Relaxed structures from a DFT study of a neutral N atom on Si's site in clean Si(001)-2×1, with its top layer of Sb

They can include metastable forms and reference structures, such as a clean host or a free molecule. Learned potentials proposed many of the starting structures, and made any amorphous part.

A slab (H32NSb16Si207, net moment 1 μB), relaxed in r2SCAN+rVV10 with the first 64 atoms held:
256
Lattice="15.3748 0 0 0 15.3748 0 0 0 32.5" pbc="T T F"
H 1.133 1.922 6
H 2.711 1.922 6
H 4.977 1.922 6
H 6.554 1.922 6
H 8.82 1.922 6
H 10.398 1.922 6
H 12.664 1.922 6
H 14.242 1.922 6
H 1.133 5.766 6
H 2.711 5.766 6
H 4.977 5.766 6
H 6.554 5.766 6
H 8.82 5.766 6
H 10.398 5.766 6
H 12.664 5.766 6
H 14.242 5.766 6
H 1.133 9.609 6
H 2.711 9.609 6
H 4.977 9.609 6
H 6.554 9.609 6
H 8.82 9.609 6
H 10.398 9.609 6
H 12.664 9.609 6
H 14.242 9.609 6
H 1.133 13.453 6
H 2.711 13.453 6
H 4.977 13.453 6
H 6.554 13.453 6
H 8.82 13.453 6
H 10.398 13.453 6
H 12.664 13.453 6
H 14.242 13.453 6
Si 0 1.922 6.968
Si 3.844 1.922 6.968
Si 7.687 1.922 6.968
Si 11.531 1.922 6.968
Si 0 5.766 6.968
Si 3.844 5.766 6.968
Si 7.687 5.766 6.968
Si 11.531 5.766 6.968
Si 0 9.609 6.968
Si 3.844 9.609 6.968
Si 7.687 9.609 6.968
Si 11.531 9.609 6.968
Si 0 13.453 6.968
Si 3.844 13.453 6.968
Si 7.687 13.453 6.968
Si 11.531 13.453 6.968
Si 0 0 8.327
Si 3.844 0 8.327
Si 7.687 0 8.327
Si 11.531 0 8.327
Si 0 3.844 8.327
Si 3.844 3.844 8.327
Si 7.687 3.844 8.327
Si 11.531 3.844 8.327
Si 0 7.687 8.327
Si 3.844 7.687 8.327
Si 7.687 7.687 8.327
Si 11.531 7.687 8.327
Si 0 11.531 8.327
Si 3.844 11.531 8.327
Si 7.687 11.531 8.327
Si 11.531 11.531 8.327
Si 1.921 0 9.681
Si 5.766 0 9.688
Si 9.61 0 9.681
Si 13.453 0 9.696
Si 1.922 3.844 9.68
Si 5.766 3.844 9.686
Si 9.61 3.845 9.68
Si 13.453 3.845 9.688
Si 1.922 7.687 9.68
Si 5.766 7.687 9.686
Si 9.609 7.687 9.68
Si 13.453 7.687 9.688
Si 1.922 11.53 9.68
Si 5.766 11.531 9.686
Si 9.61 11.53 9.68
Si 13.453 11.53 9.688
Si 1.92 1.924 11.035
Si 5.766 1.924 11.048
Si 9.611 1.924 11.035
Si 1.921 5.766 11.035
Si 5.766 5.766 11.046
Si 9.61 5.766 11.035
Si 1.921 9.608 11.035
Si 5.766 9.609 11.046
Si 9.61 9.609 11.035
Si 1.92 13.451 11.035
Si 5.765 13.451 11.048
Si 9.611 13.451 11.035
Si 13.453 1.929 11.056
Si 13.453 5.766 11.05
Si 13.453 9.609 11.05
Si 13.453 13.446 11.056
Si 0.011 1.931 12.408
Si 3.835 1.925 12.398
Si 7.697 1.925 12.398
Si 11.52 1.931 12.408
Si 0.009 5.767 12.402
Si 3.836 5.767 12.398
Si 7.695 5.767 12.398
Si 11.522 5.767 12.402
Si 0.009 9.607 12.402
Si 3.836 9.608 12.398
Si 7.695 9.608 12.398
Si 11.523 9.607 12.402
Si 0.011 13.444 12.408
Si 3.834 13.45 12.398
Si 7.697 13.45 12.398
Si 11.52 13.444 12.408
Si 0.009 0 13.753
Si 3.83 0 13.75
Si 7.7 0 13.75
Si 11.522 0 13.753
Si 3.831 3.847 13.758
Si 7.7 3.847 13.758
Si 0.021 3.856 13.773
Si 11.511 3.856 13.773
Si 0.013 7.687 13.762
Si 3.834 7.687 13.757
Si 7.697 7.687 13.757
Si 11.518 7.687 13.762
Si 0.021 11.519 13.773
Si 3.831 11.528 13.758
Si 7.7 11.528 13.758
Si 11.511 11.519 13.773
Si 1.919 0 15.129
Si 5.766 0 15.079
Si 9.612 0 15.129
Si 13.453 0 15.09
Si 5.765 3.844 15.086
Si 13.453 3.848 15.096
Si 1.927 7.687 15.143
Si 5.766 7.687 15.092
Si 9.604 7.687 15.143
Si 13.453 7.687 15.093
Si 5.766 11.531 15.086
Si 13.453 11.526 15.096
Si 1.936 3.865 15.162
Si 9.595 3.865 15.162
Si 1.936 11.51 15.162
Si 9.595 11.51 15.162
Si 5.765 1.92 16.427
Si 13.453 1.922 16.438
Si 5.766 5.763 16.437
Si 13.453 5.769 16.445
Si 5.765 9.612 16.437
Si 13.453 9.605 16.445
Si 5.766 13.455 16.427
Si 13.453 13.453 16.438
Si 1.917 1.922 16.497
Si 9.614 1.922 16.497
Si 1.951 5.797 16.545
Si 9.581 5.797 16.545
Si 1.95 9.578 16.544
Si 9.581 9.578 16.544
Si 1.917 13.453 16.497
Si 9.614 13.453 16.497
Si 3.874 1.921 17.809
Si 7.657 1.921 17.809
Si 11.566 1.92 17.828
Si 15.339 1.92 17.828
Si 11.56 5.77 17.833
Si 15.346 5.77 17.833
Si 11.56 9.605 17.833
Si 15.345 9.605 17.833
Si 3.874 13.454 17.809
Si 7.657 13.454 17.809
Si 11.567 13.455 17.828
Si 15.339 13.454 17.828
Si 3.927 5.812 17.882
Si 7.604 5.812 17.882
Si 3.927 9.563 17.882
Si 7.604 9.563 17.882
Si 3.884 0 19.16
Si 7.648 0 19.159
Si 11.584 0 19.19
Si 15.322 0 19.19
Si 3.89 3.844 19.159
Si 7.641 3.844 19.16
Si 11.576 3.843 19.183
Si 15.33 3.842 19.184
Si 11.543 7.687 19.187
Si 15.364 7.687 19.187
Si 3.89 11.531 19.159
Si 7.641 11.531 19.159
Si 11.576 11.532 19.183
Si 15.33 11.532 19.184
Si 4.132 7.688 19.336
Si 7.4 7.688 19.335
Si 1.924 0 20.436
Si 9.607 0 20.436
Si 1.928 3.846 20.437
Si 9.603 3.846 20.437
Si 2.014 7.687 20.421
Si 9.518 7.687 20.421
Si 1.928 11.529 20.437
Si 9.603 11.529 20.437
N 5.765 7.688 20.529
Si 5.766 0 20.583
Si 13.452 3.842 20.632
Si 5.765 3.935 20.585
Si 13.453 7.687 20.64
Si 5.765 11.439 20.585
Si 13.453 11.532 20.632
Si 13.453 0 20.657
Si 1.917 5.779 21.744
Si 9.613 5.779 21.744
Si 5.765 6.055 21.732
Si 5.766 9.318 21.73
Si 1.918 9.595 21.744
Si 9.614 9.595 21.744
Si 1.926 1.921 21.76
Si 9.606 1.921 21.759
Si 1.926 13.454 21.759
Si 9.605 13.454 21.759
Si 13.453 1.934 22.046
Si 5.766 1.954 21.963
Si 13.453 5.759 22.033
Si 13.453 9.616 22.033
Si 5.766 13.42 21.963
Si 13.453 13.44 22.046
Si 3.803 5.853 23.086
Si 7.727 5.851 23.086
Si 3.804 9.521 23.085
Si 7.728 9.522 23.085
Si 0.137 1.932 23.246
Si 3.755 1.913 23.194
Si 7.777 1.914 23.193
Si 11.395 1.932 23.246
Si 0.13 5.77 23.23
Si 11.4 5.77 23.23
Si 0.131 9.605 23.23
Si 11.4 9.604 23.23
Si 0.137 13.442 23.246
Si 11.394 13.442 23.246
Si 3.755 13.461 23.193
Si 7.776 13.46 23.194
Sb 3.555 3.907 24.793
Sb 7.978 3.906 24.793
Sb 3.557 11.467 24.791
Sb 7.977 11.467 24.792
Sb 0.481 0 24.919
Sb 3.43 0 24.898
Sb 8.099 -0.001 24.898
Sb 11.048 0 24.919
Sb 0.588 3.862 24.904
Sb 10.945 3.862 24.904
Sb 0.477 7.687 24.91
Sb 3.42 7.688 24.856
Sb 8.109 7.687 24.855
Sb 11.051 7.687 24.91
Sb 0.589 11.512 24.904
Sb 10.944 11.513 24.904

A slab (H32NSb16Si207, net moment 1 μB), relaxed in r2SCAN+rVV10 with the first 64 atoms held:
256
Lattice="15.3748 0 0 0 15.3748 0 0 0 32.5" pbc="T T F"
H 1.133 1.922 6
H 2.711 1.922 6
H 4.977 1.922 6
H 6.554 1.922 6
H 8.82 1.922 6
H 10.398 1.922 6
H 12.664 1.922 6
H 14.242 1.922 6
H 1.133 5.766 6
H 2.711 5.766 6
H 4.977 5.766 6
H 6.554 5.766 6
H 8.82 5.766 6
H 10.398 5.766 6
H 12.664 5.766 6
H 14.242 5.766 6
H 1.133 9.609 6
H 2.711 9.609 6
H 4.977 9.609 6
H 6.554 9.609 6
H 8.82 9.609 6
H 10.398 9.609 6
H 12.664 9.609 6
H 14.242 9.609 6
H 1.133 13.453 6
H 2.711 13.453 6
H 4.977 13.453 6
H 6.554 13.453 6
H 8.82 13.453 6
H 10.398 13.453 6
H 12.664 13.453 6
H 14.242 13.453 6
Si 0 1.922 6.968
Si 3.844 1.922 6.968
Si 7.687 1.922 6.968
Si 11.531 1.922 6.968
Si 0 5.766 6.968
Si 3.844 5.766 6.968
Si 7.687 5.766 6.968
Si 11.531 5.766 6.968
Si 0 9.609 6.968
Si 3.844 9.609 6.968
Si 7.687 9.609 6.968
Si 11.531 9.609 6.968
Si 0 13.453 6.968
Si 3.844 13.453 6.968
Si 7.687 13.453 6.968
Si 11.531 13.453 6.968
Si 0 0 8.327
Si 3.844 0 8.327
Si 7.687 0 8.327
Si 11.531 0 8.327
Si 0 3.844 8.327
Si 3.844 3.844 8.327
Si 7.687 3.844 8.327
Si 11.531 3.844 8.327
Si 0 7.687 8.327
Si 3.844 7.687 8.327
Si 7.687 7.687 8.327
Si 11.531 7.687 8.327
Si 0 11.531 8.327
Si 3.844 11.531 8.327
Si 7.687 11.531 8.327
Si 11.531 11.531 8.327
Si 1.92 0.001 9.68
Si 5.766 0.002 9.687
Si 9.611 0.001 9.68
Si 13.453 0.007 9.695
Si 1.921 3.844 9.68
Si 5.766 3.844 9.686
Si 9.61 3.844 9.68
Si 13.453 3.845 9.688
Si 1.921 7.686 9.68
Si 5.766 7.686 9.686
Si 9.61 7.686 9.68
Si 13.453 7.686 9.689
Si 1.921 11.53 9.681
Si 5.766 11.531 9.686
Si 9.61 11.53 9.681
Si 13.453 11.529 9.69
Si 1.919 1.923 11.036
Si 5.766 1.925 11.049
Si 9.613 1.923 11.036
Si 1.921 5.764 11.036
Si 5.766 5.764 11.046
Si 9.61 5.764 11.036
Si 1.92 9.606 11.035
Si 5.766 9.607 11.045
Si 9.611 9.606 11.035
Si 1.917 13.453 11.033
Si 5.765 13.454 11.044
Si 9.614 13.453 11.033
Si 13.453 13.452 11.05
Si 13.453 1.934 11.062
Si 13.453 5.763 11.051
Si 13.453 9.605 11.053
Si 0.013 1.935 12.414
Si 3.833 1.925 12.398
Si 7.698 1.925 12.398
Si 11.518 1.935 12.414
Si 0.008 5.762 12.403
Si 3.836 5.763 12.398
Si 7.695 5.763 12.398
Si 11.523 5.762 12.403
Si 0.008 9.602 12.405
Si 3.836 9.606 12.396
Si 7.695 9.606 12.396
Si 11.523 9.602 12.405
Si 0.005 13.449 12.404
Si 11.526 13.449 12.404
Si 3.833 13.456 12.391
Si 7.698 13.456 12.391
Si 3.828 11.534 13.744
Si 7.703 11.533 13.744
Si 0.008 0.003 13.756
Si 3.831 0.002 13.751
Si 7.7 0.002 13.751
Si 11.523 0.003 13.756
Si 3.83 3.844 13.76
Si 7.701 3.844 13.76
Si 0.025 3.858 13.787
Si 11.506 3.858 13.787
Si 0.013 7.677 13.766
Si 3.835 7.684 13.755
Si 7.696 7.684 13.755
Si 11.518 7.678 13.766
Si 0.01 11.523 13.764
Si 11.522 11.523 13.764
Si 1.92 0.007 15.131
Si 5.766 0.004 15.082
Si 9.612 0.007 15.131
Si 5.766 3.836 15.084
Si 13.453 3.841 15.106
Si 1.929 7.678 15.144
Si 5.765 7.684 15.091
Si 9.602 7.678 15.144
Si 13.453 7.671 15.1
Si 1.927 11.526 15.137
Si 5.765 11.544 15.065
Si 9.604 11.526 15.137
Si 13.453 11.511 15.105
Si 13.453 15.369 15.095
Si 1.946 3.871 15.178
Si 9.586 3.871 15.179
Si 5.766 1.92 16.437
Si 13.453 1.913 16.448
Si 5.766 5.751 16.432
Si 5.765 9.629 16.406
Si 13.453 13.442 16.44
Si 5.766 13.457 16.425
Si 1.923 1.924 16.509
Si 9.608 1.924 16.509
Si 13.453 5.757 16.46
Si 1.925 9.596 16.502
Si 9.605 9.596 16.502
Si 13.453 9.582 16.459
Si 1.916 13.456 16.49
Si 9.615 13.456 16.49
Si 1.972 5.8 16.574
Si 9.559 5.8 16.574
Si 3.879 1.933 17.828
Si 7.652 1.933 17.828
Si 11.563 1.905 17.837
Si 15.343 1.905 17.837
Si 11.551 5.75 17.843
Si 15.355 5.75 17.843
Si 3.892 9.612 17.808
Si 7.638 9.612 17.808
Si 11.55 9.58 17.836
Si 15.355 9.58 17.836
Si 11.563 13.435 17.825
Si 15.343 13.435 17.826
Si 3.87 13.471 17.805
Si 7.661 13.471 17.805
Si 3.965 5.822 17.919
Si 7.566 5.822 17.92
Si 3.883 11.543 19.138
Si 7.648 11.542 19.138
Si 3.887 0.006 19.174
Si 7.644 0.006 19.174
Si 3.904 3.843 19.207
Si 7.627 3.843 19.207
Si 11.569 3.823 19.198
Si 15.337 3.823 19.198
Si 0.029 7.659 19.202
Si 11.502 7.659 19.202
Si 11.575 11.509 19.18
Si 15.331 11.508 19.18
Si 11.578 15.35 19.19
Si 15.328 15.35 19.19
Si 4.197 7.791 19.274
Si 7.334 7.791 19.274
N 5.766 8.1 20.185
Si 2.082 7.648 20.439
Si 9.449 7.648 20.439
Si 1.93 11.498 20.429
Si 9.601 11.498 20.429
Si 1.925 15.35 20.447
Si 9.606 15.35 20.447
Si 1.932 3.811 20.465
Si 9.599 3.811 20.465
Si 13.453 3.815 20.637
Si 13.453 7.667 20.628
Si 5.765 11.473 20.555
Si 13.453 11.496 20.628
Si 5.766 15.341 20.609
Si 13.453 15.327 20.642
Si 5.766 3.783 20.666
Si 5.766 9.311 21.562
Si 1.917 9.56 21.738
Si 9.615 9.56 21.738
Si 1.926 1.883 21.79
Si 9.606 1.883 21.79
Si 1.957 5.73 21.786
Si 9.573 5.73 21.786
Si 1.926 13.417 21.755
Si 9.605 13.417 21.755
Si 13.453 1.879 22.02
Si 13.453 5.745 22.019
Si 13.453 9.583 22.036
Si 5.766 13.398 21.957
Si 13.453 13.395 22.044
Si 5.766 1.855 22.058
Si 5.765 5.542 22.215
Si 3.835 9.428 23.017
Si 7.696 9.428 23.017
Si 0.107 1.869 23.241
Si 11.424 1.868 23.241
Si 0.122 5.735 23.224
Si 11.409 5.735 23.225
Si 0.136 9.559 23.231
Si 11.395 9.559 23.231
Si 0.139 13.39 23.244
Si 3.756 13.404 23.183
Si 7.775 13.404 23.183
Si 11.392 13.39 23.243
Si 3.721 1.856 23.272
Si 7.81 1.856 23.272
Si 3.713 5.656 23.312
Si 7.818 5.656 23.312
Sb 3.611 11.377 24.739
Sb 7.921 11.377 24.739
Sb 0.391 3.8 24.913
Sb 11.14 3.8 24.914
Sb 0.485 7.644 24.915
Sb 11.046 7.644 24.915
Sb 3.432 7.668 24.877
Sb 8.099 7.668 24.877
Sb 0.638 11.461 24.896
Sb 10.893 11.461 24.895
Sb 0.453 15.316 24.924
Sb 3.399 15.275 24.925
Sb 8.133 15.275 24.925
Sb 11.079 15.316 24.923
Sb 3.329 3.743 24.994
Sb 8.202 3.742 24.994

A slab (H32NSb16Si207, net moment 1 μB), relaxed in r2SCAN+rVV10 with the first 64 atoms held:
256
Lattice="15.3748 0 0 0 15.3748 0 0 0 32.5" pbc="T T F"
H 1.133 1.922 6
H 2.711 1.922 6
H 4.977 1.922 6
H 6.554 1.922 6
H 8.82 1.922 6
H 10.398 1.922 6
H 12.664 1.922 6
H 14.242 1.922 6
H 1.133 5.766 6
H 2.711 5.766 6
H 4.977 5.766 6
H 6.554 5.766 6
H 8.82 5.766 6
H 10.398 5.766 6
H 12.664 5.766 6
H 14.242 5.766 6
H 1.133 9.609 6
H 2.711 9.609 6
H 4.977 9.609 6
H 6.554 9.609 6
H 8.82 9.609 6
H 10.398 9.609 6
H 12.664 9.609 6
H 14.242 9.609 6
H 1.133 13.453 6
H 2.711 13.453 6
H 4.977 13.453 6
H 6.554 13.453 6
H 8.82 13.453 6
H 10.398 13.453 6
H 12.664 13.453 6
H 14.242 13.453 6
Si 0 1.922 6.968
Si 3.844 1.922 6.968
Si 7.687 1.922 6.968
Si 11.531 1.922 6.968
Si 0 5.766 6.968
Si 3.844 5.766 6.968
Si 7.687 5.766 6.968
Si 11.531 5.766 6.968
Si 0 9.609 6.968
Si 3.844 9.609 6.968
Si 7.687 9.609 6.968
Si 11.531 9.609 6.968
Si 0 13.453 6.968
Si 3.844 13.453 6.968
Si 7.687 13.453 6.968
Si 11.531 13.453 6.968
Si 0 0 8.327
Si 3.844 0 8.327
Si 7.687 0 8.327
Si 11.531 0 8.327
Si 0 3.844 8.327
Si 3.844 3.844 8.327
Si 7.687 3.844 8.327
Si 11.531 3.844 8.327
Si 0 7.687 8.327
Si 3.844 7.687 8.327
Si 7.687 7.687 8.327
Si 11.531 7.687 8.327
Si 0 11.531 8.327
Si 3.844 11.531 8.327
Si 7.687 11.531 8.327
Si 11.531 11.531 8.327
Si 1.922 0 9.692
Si 5.765 0 9.687
Si 9.609 0 9.682
Si 13.454 0 9.687
Si 1.922 3.845 9.683
Si 5.766 3.845 9.686
Si 9.609 3.844 9.68
Si 13.453 3.845 9.686
Si 1.922 7.687 9.683
Si 5.766 7.687 9.685
Si 9.609 7.687 9.679
Si 13.453 7.687 9.685
Si 1.922 11.53 9.683
Si 5.766 11.53 9.686
Si 9.609 11.531 9.68
Si 13.453 11.53 9.686
Si 1.922 1.93 11.048
Si 5.765 1.923 11.045
Si 9.609 1.924 11.037
Si 13.454 1.923 11.045
Si 1.922 5.766 11.041
Si 5.766 5.766 11.045
Si 9.609 5.766 11.034
Si 13.452 5.767 11.045
Si 1.922 9.609 11.041
Si 5.766 9.608 11.045
Si 9.609 9.609 11.034
Si 13.452 9.608 11.045
Si 1.922 13.445 11.048
Si 5.765 13.451 11.045
Si 9.609 13.451 11.037
Si 13.454 13.451 11.045
Si -0.001 1.932 12.409
Si 3.845 1.932 12.409
Si 7.692 1.925 12.398
Si 11.527 1.925 12.398
Si 0.002 5.768 12.402
Si 3.841 5.768 12.402
Si 7.695 5.767 12.397
Si 11.524 5.767 12.397
Si 0.002 9.607 12.402
Si 3.841 9.607 12.402
Si 7.695 9.608 12.397
Si 11.524 9.608 12.397
Si -0.001 13.443 12.409
Si 3.844 13.443 12.409
Si 7.692 13.45 12.398
Si 11.527 13.45 12.398
Si 0.008 0 13.753
Si 3.836 0 13.753
Si 7.696 0 13.75
Si 11.523 0 13.75
Si 7.696 3.847 13.757
Si 11.522 3.848 13.757
Si 3.85 3.857 13.774
Si 15.369 3.857 13.774
Si 0.004 7.687 13.762
Si 3.84 7.687 13.762
Si 7.7 7.687 13.757
Si 11.519 7.688 13.757
Si 3.849 11.518 13.774
Si 7.696 11.527 13.757
Si 11.522 11.528 13.757
Si 15.369 11.517 13.774
Si 1.922 0 15.128
Si 5.766 0 15.088
Si 9.61 0 15.124
Si 13.453 0 15.088
Si 1.922 3.848 15.13
Si 9.609 3.843 15.129
Si 5.786 3.869 15.123
Si 13.432 3.869 15.124
Si 1.922 7.687 15.13
Si 5.775 7.687 15.102
Si 9.609 7.687 15.138
Si 13.444 7.687 15.102
Si 1.922 11.527 15.13
Si 5.786 11.506 15.123
Si 9.609 11.532 15.129
Si 13.432 11.505 15.124
Si 5.767 1.924 16.436
Si 13.452 1.924 16.436
Si 5.767 13.451 16.436
Si 13.452 13.451 16.436
Si 1.922 1.924 16.49
Si 9.61 1.92 16.489
Si 1.922 5.767 16.494
Si 5.804 5.801 16.492
Si 9.61 5.76 16.498
Si 13.415 5.801 16.492
Si 1.921 9.607 16.494
Si 5.803 9.574 16.492
Si 9.609 9.615 16.498
Si 13.414 9.573 16.492
Si 1.922 13.451 16.49
Si 9.61 13.455 16.489
Si 3.873 1.924 17.818
Si 7.659 1.92 17.816
Si 11.561 1.92 17.816
Si 15.346 1.924 17.818
Si 3.876 5.77 17.823
Si 15.343 5.77 17.823
Si 3.875 9.605 17.823
Si 15.343 9.605 17.823
Si 3.873 13.45 17.818
Si 7.659 13.454 17.816
Si 11.561 13.454 17.816
Si 15.346 13.451 17.818
Si 7.717 5.812 17.896
Si 11.502 5.812 17.897
Si 7.716 9.563 17.896
Si 11.501 9.563 17.897
Si 3.882 0 19.169
Si 7.644 0 19.169
Si 11.575 0 19.168
Si 15.336 0 19.169
Si 3.886 3.845 19.175
Si 7.651 3.842 19.169
Si 11.569 3.842 19.169
Si 15.334 3.845 19.175
Si 3.91 7.688 19.172
Si 15.307 7.687 19.172
Si 3.886 11.53 19.175
Si 7.651 11.533 19.169
Si 11.569 11.533 19.169
Si 15.334 11.529 19.175
Si 7.901 7.688 19.354
Si 11.315 7.687 19.357
Si 1.922 0 20.443
Si 9.609 0 20.427
Si 1.922 3.846 20.447
Si 9.61 3.938 20.43
Si 1.922 7.687 20.444
N 9.614 7.688 20.407
Si 9.61 11.436 20.43
Si 1.922 11.529 20.447
Si 5.76 0 20.605
Si 13.458 0 20.605
Si 5.768 3.849 20.609
Si 13.451 3.849 20.609
Si 5.836 7.687 20.588
Si 13.381 7.687 20.589
Si 5.769 11.525 20.609
Si 13.452 11.525 20.609
Si 9.612 6.051 21.512
Si 9.611 9.322 21.511
Si 9.61 1.958 21.734
Si 9.61 13.416 21.734
Si 1.922 1.922 21.768
Si 1.922 5.769 21.772
Si 1.922 9.606 21.772
Si 1.922 13.453 21.769
Si 5.76 1.922 21.995
Si 13.459 1.922 21.995
Si 5.759 5.785 21.982
Si 13.461 5.785 21.983
Si 5.759 9.59 21.982
Si 13.461 9.59 21.983
Si 5.76 13.453 21.995
Si 13.459 13.453 21.995
Si 7.852 5.865 23.064
Si 11.368 5.862 23.065
Si 7.853 9.51 23.063
Si 11.368 9.511 23.065
Si 0.112 1.921 23.227
Si 3.732 1.922 23.227
Si 7.802 1.917 23.19
Si 11.417 1.917 23.189
Si 0.109 5.773 23.227
Si 3.737 5.772 23.226
Si 0.109 9.602 23.227
Si 3.737 9.603 23.227
Si 0.112 13.454 23.227
Si 3.732 13.452 23.227
Si 7.802 13.459 23.189
Si 11.417 13.457 23.189
Sb 8.148 3.932 24.748
Sb 11.068 3.931 24.749
Sb 8.148 11.443 24.747
Sb 11.068 11.443 24.749
Sb 0.449 0 24.911
Sb 3.398 0 24.91
Sb 8.139 0 24.89
Sb 11.082 0 24.889
Sb 0.446 3.846 24.906
Sb 3.397 3.847 24.907
Sb 0.45 7.687 24.916
Sb 3.398 7.687 24.915
Sb 8.138 7.688 24.859
Sb 11.083 7.687 24.857
Sb 0.446 11.528 24.906
Sb 3.397 11.528 24.907
